Calculated properties

Calculations on ZnNbHf2 in P4/mmm with PET-OMAD-S (machine-learned potential) yield an elastic constant C44 of 54.78 GPa and a Poisson's ratio (Hill average) of 0.411. Calculations on Ga5NAs4 in I-4m2 with GFN1-xTB (tight binding) yield an elastic constant C44 of 36.43 GPa, a Poisson's ratio (Hill average) of 0.286, a Vickers hardness (empirical estimate) of 4.691 GPa, a longitudinal speed of sound in a polycrystal of 4.485 km/s, a transverse speed of sound in a polycrystal of 2.456 km/s and an elastic Debye temperature of 293.9 K. With BLYP, we obtain for BaHgF4 in P4/mmm an elastic constant C44 of -1.82 GPa. With DFT-PBEsol, we obtain for AlNiMoTi in F-43m an elastic constant C44 of 64.44 GPa, a Poisson's ratio (Hill average) of 0.344, a longitudinal speed of sound in a polycrystal of 6.080 km/s, a transverse speed of sound in a polycrystal of 2.967 km/s and an elastic Debye temperature of 414.2 K. With PET-OMat-S (machine-learned potential), we obtain for ZnAg2Pt2 in I4/mmm an elastic constant C44 of 59.18 GPa, a Poisson's ratio (Hill average) of 0.350, a longitudinal speed of sound in a polycrystal of 3.804 km/s, a transverse speed of sound in a polycrystal of 1.828 km/s and an elastic Debye temperature of 242.9 K. Calculations on Mg3Y3AgSi2 in P-62m with PET-OMat-S (machine-learned potential) yield an elastic constant C44 of 60.30 GPa, a Poisson's ratio (Hill average) of 0.220, a longitudinal speed of sound in a polycrystal of 5.584 km/s, a transverse speed of sound in a polycrystal of 3.347 km/s and an elastic Debye temperature of 393.5 K. Calculations on PtRu2Hf3 in P4/mmm with PET-OMat-S (machine-learned potential) yield an elastic constant C44 of 65.16 GPa, a Poisson's ratio (Hill average) of 0.347, a longitudinal speed of sound in a polycrystal of 4.277 km/s, a transverse speed of sound in a polycrystal of 2.071 km/s and an elastic Debye temperature of 266.8 K. With PET-MAD-S 1.6 (machine-learned potential), we obtain for Cu6PtIr in P4/mmm an elastic constant C44 of 111.0 GPa, a Poisson's ratio (Hill average) of 0.310, a longitudinal speed of sound in a polycrystal of 4.573 km/s, a transverse speed of sound in a polycrystal of 2.401 km/s and an elastic Debye temperature of 345.7 K.